First-principles data

Ni3O4 [#227] by r²SCAN => N(E) within ~0.4 eV of EF 0.601 states/eV per atom
Pt3NiS4 [#47] by GGA-PBE => a-axis lattice constant 3.436 Å, unit-cell edge length b 6.049 Å, lattice parameter c 7.053 Å, D_calc 8.746 g/cm3, avg. NN distance rNN 2.287 Å, minimum interatomic distance 2.248 Å